| compound | symmetry | case | method | result |
|---|---|---|---|---|
| Ir-Rh-Co compound IrRh$_{2}$Co$_{5}$ | I4/mmm | - | MACE-MPA-0 (machine-learned potential) | bulk modulus 228 GPa |
| Fe5Zn | Cmmm | (010) surface, 11.8 Å film | MACE-MPA-0 (machine-learned potential) | surface energy 2.47 J/m² |